Computed values

Crystal, Symmetry, System, Functional, Remark, Axial ⁹¹Zr hyperfine coupling b (A∥ = a + 2b) [MHz]
monoclinic ZrO₂, P2₁/c, "Te substituting for O, charge -1, spin 1/2, on the O site with 3 Zr at a mean 2.09 Å, about C1 symmetry, nucleus: Zr with 7 O at 2.04 to 2.39 Å and 1 Te at 3.41 Å, 4.12 Å from the atom with the most spin", r2SCAN on HSE06 geometries, "hardly checked against measurements for such a metal; the orbital term is left out, and may be large; the isotropic part lacks core polarization; in a test radical the isotropic part was over 25% off the all-electron value", 0.95
ordered Hf₀.₅Zr₀.₅O₂, Pc, "defect pair of F substituting for O and F substituting for O, polar orthorhombic phase, Hf and Zr in alternate (001) planes, charge +1, spin 1/2, on the O site with 1 Hf and 2 Zr at a mean 2.11 Å and the O site with 2 Hf and 1 Zr at a mean 2.11 Å, about C1 symmetry, nucleus: Zr with 5 O at 2.13 to 2.22 Å and 2 F at 2.18 to 2.33 Å, with the most spin", DD-PBE0 on HSE06 geometries, "hardly checked against measurements for such a metal; this charge is never the stable one; the orbital term is left out, and may be large; the isotropic part lacks core polarization", -21.9
zircon (ZrSiO₄), -, "oxygen divacancy, charge -1, spin 1/2, about C2 symmetry, nucleus: Zr with 6 O at 2.23 to 2.32 Å, with the most spin", PBEsol on HSE06 geometries, "hardly checked against measurements for such a metal; this charge is never the stable one; the orbital term is left out, and may be large; the isotropic part lacks core polarization", 18.9
monoclinic HfO₂, P2₁/c, "defect pair of Zr substituting for Hf and Lu substituting for Hf, charge +1, spin 1, about C1 symmetry, nucleus: Zr with 7 O at 2.07 to 2.18 Å, part of the defect, 3.69 Å from the atom with the most spin", PBEsol on HSE06 geometries, the isotropic part lacks core polarization, -0.24